Computed values

Task: estimate the transition-state theory on rev-vdW-DF2//r2SCAN+rVV10 result for the etch step (*N)2(*NH)SiH + HCl(g) → (*N)2(*NH)SiCl + H2(g) (HCl replacing H) on β-Si<sub>3</sub>N<sub>4</sub>(0001) slab capped with 6.0 NH<sub>2</sub>/nm² and 6.0 NH/nm² (simulation box with 1.50 nm² in-plane area) (remark: r2SCAN+rVV10 missed its lab check on barriers; a higher saddle may lie on the way; a proton is already shared or passed in the adsorbed state).
Answer: log10 of the forward rate constant (s⁻¹) at 25 °C, starting from the adsorbed reactant -16.7, log10 of the forward rate constant (s⁻¹) at 250 °C, starting from the adsorbed reactant -3.7 and log10 of the forward rate constant (s⁻¹) at 600 °C, starting from the adsorbed reactant 3.3

Q: What does transition-state theory on RPBE//r2SCAN+rVV10 give for the etch step (*O)2SiF2 + HCl(g) + H2O(g) → (*O)SiClF2 + *OH + H2O(g) (HCl breaking the Si-O back bond, with H2O as the proton's relay) on hydroxylated α-quartz SiO<sub>2</sub>(0001) (9.7 geminal silanols/nm²) (simulation box with 1.44 nm² in-plane area) (remark: r2SCAN+rVV10 missed its lab check on barriers; a higher saddle may lie on the way; a proton is already shared or passed in the adsorbed state; the saddle covers only a later part of the step)?
A: The log10 of the forward rate constant (s⁻¹) at 25 °C, starting from the adsorbed reactant is -25.0 and the log10 of the forward rate constant (s⁻¹) at 250 °C, starting from the adsorbed reactant is -9.1.

Q: What does transition-state theory on HSE06-D3(BJ)//r2SCAN+rVV10 give for the etch step (*Si)3Si(OH) + HBr(g) → (*Si)3SiBr + H2O(g) (HBr replacing OH) on Si(111) surface with each topmost Si atom capped by a single OH (simulation box with 1.15 nm² in-plane area) (remark: r2SCAN+rVV10 missed its lab check on barriers; a higher saddle may lie on the way; the saddle covers only a later part of the step)?
A: The log10 of the forward rate constant (s⁻¹) at 25 °C, starting from the adsorbed reactant is 1.6, the log10 of the forward rate constant (s⁻¹) at 250 °C, starting from the adsorbed reactant is 6.3 and the log10 of the forward rate constant (s⁻¹) at 600 °C, starting from the adsorbed reactant is 8.7.